Relaxed structures from a DFT study of these cases, among others:
- the reaction 1/2 H2(g) → H(surface) on Si(110), with one H on each top Si atom, after adsorbing 1.6 H per nm²
- the reaction H(g) → H(surface) on Si(110), with one H on each top Si atom, after adsorbing 1.6 H per nm²
- the removal of one surface atom as SiH2(g) on Si(110), with one H on each top Si atom, after adsorbing 1.6 H per nm²
- the removal of one surface atom as SiH4(g) on Si(110), with one H on each top Si atom, after adsorbing 1.6 H per nm²
- the removal of one surface atom as SiH(g) on Si(110), with one H on each top Si atom
- the reaction 1/2 H2(g) → H(surface) on Si(110), with one H on each top Si atom, after adsorbing 3.2 H per nm²
- the reaction H(g) → H(surface) on Si(110), with one H on each top Si atom, after adsorbing 3.2 H per nm²
- the removal of one surface atom as SiH3(g) on Si(110), with one H on each top Si atom, after adsorbing 3.2 H per nm²

They can include metastable forms and reference structures, such as a clean host or a free molecule. Learned potentials proposed many of the starting structures, and made any amorphous part.

The starting surface (H24Si60), relaxed in r2SCAN+rVV10 with the first 24 atoms held:
84
Lattice="11.531 0 0 0 10.8715 0 0 0 30" pbc="T T F"
H 0 0.874 2
H 3.844 0.874 2
H 7.687 0.874 2
H 1.922 3.203 2
H 5.766 3.203 2
H 9.609 3.203 2
H 0 6.309 2
H 3.844 6.309 2
H 7.687 6.309 2
H 1.922 8.639 2
H 5.766 8.639 2
H 9.609 8.639 2
Si 0 0 3.214
Si 3.844 0 3.214
Si 7.687 0 3.214
Si 1.922 4.077 3.214
Si 5.766 4.077 3.214
Si 9.609 4.077 3.214
Si 0 5.436 3.214
Si 3.844 5.436 3.214
Si 7.687 5.436 3.214
Si 1.922 9.513 3.214
Si 5.766 9.513 3.214
Si 9.609 9.513 3.214
Si 0 1.359 5.128
Si 3.844 1.359 5.128
Si 7.687 1.36 5.128
Si 1.922 2.717 5.128
Si 5.765 2.717 5.128
Si 9.609 2.717 5.128
Si 0 6.795 5.128
Si 3.844 6.795 5.128
Si 7.687 6.795 5.128
Si 1.922 8.153 5.128
Si 5.765 8.153 5.128
Si 9.609 8.153 5.128
Si 0 0 7.047
Si 3.843 0 7.046
Si 7.687 0 7.046
Si 1.921 4.077 7.046
Si 5.765 4.077 7.046
Si 9.609 4.077 7.047
Si 0 5.436 7.046
Si 3.843 5.436 7.046
Si 7.687 5.435 7.046
Si 1.922 9.513 7.046
Si 5.765 9.513 7.047
Si 9.609 9.513 7.047
Si -0.001 1.359 8.966
Si 3.843 1.36 8.965
Si 7.687 1.359 8.966
Si 1.921 2.718 8.966
Si 5.765 2.718 8.965
Si 9.609 2.718 8.966
Si -0.001 6.795 8.966
Si 3.843 6.795 8.966
Si 7.687 6.795 8.966
Si 1.921 8.154 8.966
Si 5.765 8.154 8.966
Si 9.609 8.153 8.966
Si 1.921 4.086 10.876
Si 5.764 4.085 10.875
Si 9.608 4.086 10.876
Si -0.001 5.428 10.876
Si 3.843 5.427 10.876
Si 7.686 5.427 10.876
Si 1.922 9.522 10.876
Si 5.765 9.522 10.876
Si 9.609 9.521 10.876
Si 0 10.863 10.876
Si 3.844 10.863 10.875
Si 7.687 10.863 10.876
H -0.001 0.865 12.09
H 3.844 0.865 12.089
H 7.688 0.865 12.09
H 1.921 3.213 12.089
H 5.763 3.212 12.089
H 9.608 3.213 12.09
H 3.844 6.3 12.089
H 7.685 6.301 12.09
H 11.53 6.302 12.089
H 1.923 8.649 12.09
H 5.765 8.649 12.09
H 9.609 8.649 12.09

The surface at one coverage (H26Si60), relaxed in r2SCAN+rVV10 with the first 24 atoms held:
86
Lattice="11.531 0 0 0 10.8715 0 0 0 30" pbc="T T F"
H 0 0.874 2
H 3.844 0.874 2
H 7.687 0.874 2
H 1.922 3.203 2
H 5.766 3.203 2
H 9.609 3.203 2
H 0 6.309 2
H 3.844 6.309 2
H 7.687 6.309 2
H 1.922 8.639 2
H 5.766 8.639 2
H 9.609 8.639 2
Si 0 0 3.214
Si 3.844 0 3.214
Si 7.687 0 3.214
Si 1.922 4.077 3.214
Si 5.766 4.077 3.214
Si 9.609 4.077 3.214
Si 0 5.436 3.214
Si 3.844 5.436 3.214
Si 7.687 5.436 3.214
Si 1.922 9.513 3.214
Si 5.766 9.513 3.214
Si 9.609 9.513 3.214
Si 0.001 1.357 5.13
Si 3.842 1.361 5.134
Si 7.69 1.361 5.134
Si 1.919 2.718 5.13
Si 5.766 2.715 5.125
Si 9.613 2.718 5.13
Si 0.001 6.796 5.129
Si 3.84 6.794 5.127
Si 7.692 6.794 5.127
Si 5.766 8.146 5.114
Si 1.922 8.156 5.13
Si 9.61 8.156 5.13
Si 5.767 4.076 7.04
Si 3.839 5.424 7.037
Si 7.694 5.424 7.037
Si 1.925 9.518 7.049
Si 5.767 9.516 7.014
Si 9.608 9.518 7.049
Si 0.001 0.004 7.054
Si 3.847 0.001 7.056
Si 7.687 0.001 7.056
Si 1.914 4.073 7.052
Si 9.619 4.073 7.052
Si 0.001 5.448 7.056
Si 5.767 8.101 8.875
Si 0.002 1.353 8.982
Si 3.857 1.357 8.982
Si 7.677 1.357 8.982
Si 1.926 2.714 8.975
Si 5.767 2.726 8.961
Si 9.608 2.714 8.975
Si 0.002 6.83 8.968
Si 3.836 6.776 8.955
Si 7.698 6.776 8.955
Si 1.942 8.168 8.972
Si 9.593 8.168 8.972
H 5.767 8.988 10.075
Si 1.913 4.103 10.876
Si 5.767 4.082 10.876
Si 9.621 4.103 10.876
Si 3.848 5.427 10.878
Si 7.687 5.427 10.878
Si 0.002 5.456 10.864
Si 1.962 9.523 10.892
Si 9.572 9.523 10.893
Si 0.002 10.832 10.881
Si 3.744 0.194 11.029
Si 7.791 0.195 11.029
H 3.226 1.241 11.966
H 8.309 1.241 11.965
H 0.002 0.834 12.094
H 5.767 3.194 12.081
H 1.881 3.261 12.108
H 9.654 3.261 12.108
H 0.002 6.317 12.087
H 3.857 6.317 12.079
H 7.678 6.317 12.079
H 1.948 8.639 12.098
H 9.587 8.639 12.098
Si 5.768 10.407 12.068
H 5.768 8.954 12.384
H 5.768 0.259 13.374

The surface at one coverage (H28Si60), relaxed in r2SCAN+rVV10 with the first 24 atoms held:
88
Lattice="11.531 0 0 0 10.8715 0 0 0 30" pbc="T T F"
H 0 0.874 2
H 3.844 0.874 2
H 7.687 0.874 2
H 1.922 3.203 2
H 5.766 3.203 2
H 9.609 3.203 2
H 0 6.309 2
H 3.844 6.309 2
H 7.687 6.309 2
H 1.922 8.639 2
H 5.766 8.639 2
H 9.609 8.639 2
Si 0 0 3.214
Si 3.844 0 3.214
Si 7.687 0 3.214
Si 1.922 4.077 3.214
Si 5.766 4.077 3.214
Si 9.609 4.077 3.214
Si 0 5.436 3.214
Si 3.844 5.436 3.214
Si 7.687 5.436 3.214
Si 1.922 9.513 3.214
Si 5.766 9.513 3.214
Si 9.609 9.513 3.214
Si 3.844 1.364 5.124
Si 7.689 1.358 5.131
Si 11.529 1.359 5.127
Si 1.921 2.718 5.127
Si 5.768 2.718 5.127
Si 9.608 2.719 5.128
Si -0.001 6.792 5.137
Si 3.844 6.795 5.126
Si 7.687 6.793 5.136
Si 9.608 8.15 5.127
Si 1.922 8.151 5.127
Si 5.766 8.152 5.129
Si 3.844 0.007 7.041
Si 1.922 4.08 7.044
Si 5.767 4.082 7.043
Si 9.609 4.079 7.047
Si 3.844 5.44 7.047
Si 1.927 9.516 7.041
Si 5.76 9.515 7.045
Si 9.608 9.502 7.048
Si -0.001 10.86 7.037
Si 7.687 10.863 7.048
Si 0.002 5.434 7.064
Si 7.687 5.436 7.065
Si 9.611 2.677 8.929
Si 0.005 1.339 8.956
Si 7.682 1.345 8.971
Si 3.844 1.377 8.952
Si 1.911 2.716 8.955
Si 5.775 2.719 8.954
Si 0.007 6.795 8.987
Si 3.841 6.804 8.964
Si 7.684 6.798 8.988
Si 9.614 8.143 8.972
Si 1.923 8.169 8.965
Si 5.763 8.165 8.969
H 9.621 3.518 10.161
Si 3.849 0.027 10.864
Si 1.934 4.062 10.872
Si 5.737 4.075 10.863
Si 3.833 5.409 10.851
Si 1.938 9.545 10.877
Si 5.759 9.544 10.878
Si 9.607 9.514 10.868
Si 7.694 10.869 10.899
Si 11.529 10.861 10.877
Si 0.232 5.64 11.025
Si 7.451 5.64 11.023
H 8.695 5.025 11.529
H 10.513 5.044 11.539
H 0.674 6.652 12.028
H 7.022 6.65 12.033
H 3.847 0.902 12.077
H 11.51 0.882 12.078
H 1.962 3.199 12.092
H 5.696 3.212 12.083
H 3.837 6.263 12.079
H 9.599 8.649 12.089
H 1.975 8.694 12.103
H 5.721 8.702 12.111
H 8.442 2.567 12.667
Si 7.862 1.218 12.901
H 6.541 1.365 13.564
H 8.767 0.471 13.816

The surface at one coverage (H30Si60), relaxed in r2SCAN+rVV10 with the first 24 atoms held:
90
Lattice="11.531 0 0 0 10.8715 0 0 0 30" pbc="T T F"
H 0 0.874 2
H 3.844 0.874 2
H 7.687 0.874 2
H 1.922 3.203 2
H 5.766 3.203 2
H 9.609 3.203 2
H 0 6.309 2
H 3.844 6.309 2
H 7.687 6.309 2
H 1.922 8.639 2
H 5.766 8.639 2
H 9.609 8.639 2
Si 0 0 3.214
Si 3.844 0 3.214
Si 7.687 0 3.214
Si 1.922 4.077 3.214
Si 5.766 4.077 3.214
Si 9.609 4.077 3.214
Si 0 5.436 3.214
Si 3.844 5.436 3.214
Si 7.687 5.436 3.214
Si 1.922 9.513 3.214
Si 5.766 9.513 3.214
Si 9.609 9.513 3.214
Si -0.001 1.356 5.13
Si 3.842 1.364 5.12
Si 7.688 1.357 5.135
Si 1.917 2.718 5.128
Si 5.768 2.718 5.126
Si 9.61 2.718 5.13
Si 0.001 6.795 5.13
Si 3.841 6.797 5.126
Si 7.691 6.794 5.13
Si 5.768 8.149 5.122
Si 1.92 8.156 5.138
Si 9.611 8.154 5.13
Si 1.916 4.079 7.047
Si 5.764 4.085 7.038
Si 9.616 4.079 7.048
Si 3.836 5.433 7.04
Si 5.766 9.508 7.037
Si 3.846 10.865 7.024
Si 7.692 5.435 7.051
Si 11.529 5.448 7.058
Si 1.924 9.515 7.064
Si 9.609 9.51 7.053
Si 0.001 10.869 7.052
Si 7.687 10.864 7.056
Si 3.852 1.375 8.913
Si 5.768 2.724 8.949
Si 5.758 8.116 8.927
Si 0.011 1.358 8.97
Si 7.684 1.367 8.965
Si 1.926 2.72 8.967
Si 9.613 2.712 8.96
Si 0.005 6.814 8.983
Si 3.834 6.777 8.966
Si 7.692 6.787 8.978
Si 1.94 8.168 8.998
Si 9.599 8.166 8.985
H 3.874 0.49 10.118
H 5.733 8.972 10.146
Si 11.518 0 10.883
Si 1.918 4.08 10.883
Si 5.766 4.074 10.862
Si 9.604 4.078 10.869
Si 3.844 5.418 10.88
Si 7.682 5.424 10.897
Si 11.521 5.416 10.876
Si 9.573 9.559 10.882
Si 7.8 0.214 11.004
Si 1.7 9.277 11.07
H 6.495 10.508 11.412
H 1.043 8.207 11.884
H 8.181 1.215 12.041
H 11.502 0.877 12.094
H 1.92 3.199 12.091
H 5.77 3.197 12.074
H 9.629 3.231 12.099
H 11.49 6.238 12.122
H 3.856 6.305 12.087
H 9.627 8.699 12.102
H 4.693 9.174 12.258
H 3.719 0.506 12.477
Si 3.437 9.921 12.512
H 6.947 7.995 12.656
Si 7.523 6.645 12.899
H 8.844 6.793 13.561
H 6.615 5.907 13.818
H 2.953 9.572 13.874

The surface at one coverage (H32Si60), relaxed in r2SCAN+rVV10 with the first 24 atoms held:
92
Lattice="11.531 0 0 0 10.8715 0 0 0 30" pbc="T T F"
H 0 0.874 2
H 3.844 0.874 2
H 7.687 0.874 2
H 1.922 3.203 2
H 5.766 3.203 2
H 9.609 3.203 2
H 0 6.309 2
H 3.844 6.309 2
H 7.687 6.309 2
H 1.922 8.639 2
H 5.766 8.639 2
H 9.609 8.639 2
Si 0 0 3.214
Si 3.844 0 3.214
Si 7.687 0 3.214
Si 1.922 4.077 3.214
Si 5.766 4.077 3.214
Si 9.609 4.077 3.214
Si 0 5.436 3.214
Si 3.844 5.436 3.214
Si 7.687 5.436 3.214
Si 1.922 9.513 3.214
Si 5.766 9.513 3.214
Si 9.609 9.513 3.214
Si 3.845 1.363 5.128
Si 7.689 1.356 5.134
Si 11.527 1.356 5.134
Si 1.917 2.712 5.124
Si 5.771 2.715 5.131
Si 9.608 2.718 5.129
Si 0 6.797 5.128
Si 3.845 6.796 5.121
Si 7.687 6.795 5.13
Si 1.921 8.154 5.127
Si 5.767 8.154 5.125
Si 9.609 8.156 5.134
Si 3.845 0.005 7.047
Si 1.917 4.069 7.041
Si 9.608 4.084 7.045
Si 0 5.437 7.047
Si 3.845 5.407 7.015
Si 1.923 9.521 7.04
Si 5.764 9.518 7.039
Si -0.001 0.004 7.064
Si 7.687 0.001 7.062
Si 5.773 4.066 7.057
Si 7.688 5.441 7.054
Si 9.609 9.517 7.057
Si 3.839 6.754 8.918
Si 1.939 8.117 8.917
Si 5.742 8.115 8.917
Si 0.002 1.374 8.982
Si 3.842 1.369 8.963
Si 7.689 1.364 8.984
Si 1.923 2.728 8.973
Si 5.767 2.719 8.996
Si 9.608 2.733 8.967
Si 7.689 6.805 8.975
Si 11.528 6.801 8.966
Si 9.614 8.169 8.984
H 5.667 8.952 10.147
H 3.832 0.498 10.18
H 2.004 8.948 10.153
Si 1.927 4.102 10.879
Si 5.758 4.085 10.915
Si 9.607 4.11 10.878
Si 0.003 5.444 10.88
Si 3.849 5.449 10.864
Si 7.676 5.44 10.886
Si 9.642 9.526 10.907
Si 7.837 0.155 10.994
Si 11.421 0.188 11.008
H 6.554 10.387 11.377
H 1.198 10.472 11.398
H 8.164 1.154 12.053
H 11.056 1.18 12.06
H 1.925 3.225 12.09
H 9.61 3.255 12.102
H 0.001 6.324 12.088
H 7.681 6.324 12.092
H 9.634 8.658 12.123
H 5.036 7.825 12.602
H 5.38 1.416 12.665
Si 3.872 6.905 12.699
H 2.628 7.717 12.727
Si 5.534 2.872 12.929
H 4.261 3.337 13.55
H 3.975 6.146 13.973
H 8.439 2.428 14.223
H 7.64 4.694 14.443
Si 7.241 3.263 14.487
H 6.741 2.957 15.853

The surface at one coverage (H36Si60), relaxed in r2SCAN+rVV10 with the first 24 atoms held:
96
Lattice="11.531 0 0 0 10.8715 0 0 0 30" pbc="T T F"
H 0 0.874 2
H 3.844 0.874 2
H 7.687 0.874 2
H 1.922 3.203 2
H 5.766 3.203 2
H 9.609 3.203 2
H 0 6.309 2
H 3.844 6.309 2
H 7.687 6.309 2
H 1.922 8.639 2
H 5.766 8.639 2
H 9.609 8.639 2
Si 0 0 3.214
Si 3.844 0 3.214
Si 7.687 0 3.214
Si 1.922 4.077 3.214
Si 5.766 4.077 3.214
Si 9.609 4.077 3.214
Si 0 5.436 3.214
Si 3.844 5.436 3.214
Si 7.687 5.436 3.214
Si 1.922 9.513 3.214
Si 5.766 9.513 3.214
Si 9.609 9.513 3.214
Si 3.847 1.361 5.123
Si 7.69 1.357 5.13
Si 11.526 1.355 5.136
Si 1.919 2.709 5.114
Si 5.77 2.718 5.132
Si 9.609 2.719 5.129
Si 3.846 6.801 5.121
Si 7.687 6.796 5.13
Si 11.525 6.794 5.134
Si 1.917 8.149 5.12
Si 5.768 8.158 5.133
Si 9.609 8.156 5.131
Si 1.919 4.088 7.007
Si 3.848 5.432 7.027
Si 1.913 9.517 7.025
Si 3.838 10.865 7.033
Si 7.694 10.866 7.048
Si 11.525 0.002 7.066
Si 5.768 4.08 7.052
Si 9.606 4.076 7.05
Si 7.69 5.439 7.052
Si 11.529 5.432 7.056
Si 5.766 9.519 7.055
Si 9.61 9.501 7.061
Si 3.824 1.381 8.92
Si 1.917 2.73 8.903
Si 3.848 6.811 8.921
Si 1.931 8.142 8.918
Si 0.002 1.373 8.986
Si 7.679 1.354 8.961
Si 5.758 2.706 8.962
Si 9.604 2.721 8.971
Si 0.026 6.774 8.991
Si 7.683 6.79 8.977
Si 9.63 8.138 8.984
Si 5.769 8.155 8.971
H 1.962 3.631 10.095
H 3.807 5.962 10.145
H 1.968 9.012 10.126
H 3.763 0.545 10.153
Si 9.562 4.094 10.876
Si 7.629 5.41 10.881
Si 9.623 9.536 10.876
Si 7.689 10.857 10.868
Si 11.394 0.199 11.019
Si 5.876 3.863 10.995
Si 5.912 9.334 10.996
Si 11.304 5.654 11.053
H 4.564 4.421 11.406
H 4.625 9.958 11.396
H 1.159 10.481 11.447
H 10.687 6.737 11.884
H 6.269 2.861 12.028
H 6.26 8.335 12.048
H 7.732 0.836 12.095
H 11.003 1.195 12.057
H 9.543 3.237 12.1
H 7.677 6.255 12.111
H 9.552 8.71 12.117
H 2.761 8.099 12.219
H 2.765 5.351 12.277
H 1.466 3.323 12.453
Si 1.403 4.808 12.512
Si 2.793 8.524 13.644
H 2.991 9.994 13.699
H 11.183 8.486 13.962
H 3.95 7.855 14.295
Si 0.653 5.536 14.607
Si 0.802 7.873 14.68
H 10.783 5.081 14.823
H 1.5 4.967 15.693
H 0.776 8.354 16.088

The surface at one coverage (H36Si60), relaxed in r2SCAN+rVV10 with the first 24 atoms held:
96
Lattice="11.531 0 0 0 10.8715 0 0 0 30" pbc="T T F"
H 0 0.874 2
H 3.844 0.874 2
H 7.687 0.874 2
H 1.922 3.203 2
H 5.766 3.203 2
H 9.609 3.203 2
H 0 6.309 2
H 3.844 6.309 2
H 7.687 6.309 2
H 1.922 8.639 2
H 5.766 8.639 2
H 9.609 8.639 2
Si 0 0 3.214
Si 3.844 0 3.214
Si 7.687 0 3.214
Si 1.922 4.077 3.214
Si 5.766 4.077 3.214
Si 9.609 4.077 3.214
Si 0 5.436 3.214
Si 3.844 5.436 3.214
Si 7.687 5.436 3.214
Si 1.922 9.513 3.214
Si 5.766 9.513 3.214
Si 9.609 9.513 3.214
Si 0 1.354 5.142
Si 3.839 1.361 5.128
Si 7.688 1.364 5.123
Si 1.918 2.721 5.132
Si 5.762 2.714 5.126
Si 9.613 2.718 5.128
Si 0 6.795 5.129
Si 3.847 6.794 5.129
Si 7.686 6.794 5.127
Si 1.923 8.15 5.124
Si 5.766 8.154 5.128
Si 9.611 8.152 5.128
Si 3.842 0.002 7.046
Si 7.689 -0.001 7.033
Si 1.923 4.091 7.046
Si 9.613 4.08 7.045
Si 3.851 5.434 7.049
Si 7.679 5.419 7.035
Si 1.926 9.512 7.038
Si 5.765 9.518 7.045
Si 9.607 9.513 7.046
Si 5.762 4.059 7.053
Si 11.529 5.45 7.058
Si 0.004 10.864 7.073
Si 7.706 1.369 8.936
Si 7.666 6.768 8.949
Si 1.928 8.136 8.937
Si 5.763 8.14 8.946
Si 9.569 8.128 8.94
Si 0.014 1.368 8.989
Si 3.837 1.37 8.957
Si 1.924 2.739 8.965
Si 5.771 2.702 8.984
Si 9.623 2.723 8.962
Si 3.847 6.787 8.973
Si 11.518 6.812 8.985
H 7.74 0.485 10.14
H 1.969 9.017 10.142
H 3.827 0.502 10.176
H 5.776 8.99 10.178
H 9.478 8.975 10.165
Si 1.927 4.107 10.882
Si 5.764 4.055 10.907
Si 9.606 4.088 10.873
Si 3.859 5.44 10.898
Si 7.678 5.415 10.867
Si 11.526 5.436 10.888
Si 0.145 0.34 11.107
H 11.309 9.778 11.126
H 1.538 0.481 11.607
H 5.967 10.659 11.824
H 10.774 1.07 12.037
H 1.913 3.231 12.093
H 9.591 3.217 12.085
H 7.697 6.301 12.071
H 11.515 6.309 12.103
H 3.474 9.681 12.05
H 8.034 0.672 12.719
H 1.44 8.577 12.762
Si 6.558 0.639 12.887
Si 5.683 2.812 12.909
Si 4.018 6.683 12.886
Si 2.892 8.726 13.026
H 5.46 6.985 13.106
H 4.246 2.688 13.3
H 3.573 5.795 13.998
H 6.248 0.026 14.207
H 8.255 4.079 14.236
H 3.075 9.277 14.395
Si 6.833 3.91 14.63
H 6.266 5.244 14.945
H 6.786 3.07 15.857
